| crystal | space group | system | method | volume [Å³ per atom] |
|---|---|---|---|---|
| TaSi4C5 | P3m1 | - | r2SCAN+SOC | 11 |
| V2Au | C2/m | - | GGA-PBEsol | 14 |
| dititanium carbide (Ti2C) | Pbcn | - | GGA-PBEsol | 13 |
| Ta4Nb4MnFe | Cmmm | - | HSE | 16 |
| La3Ga2 | I4/mmm | -3% biaxial strain in the (001) plane | r2SCAN+SOC | 28 |
| ordered CdS0.5Te0.5 | R3m | - | Stillinger-Weber (force field) | 29 |
| MgIn2SeS3 | P1 | under uniaxial strain of +1.2% in the [100] direction | r²SCAN | 26 |
| Ti2Au2NiCuZn2 | P-4m2 | - | HSE | 15 |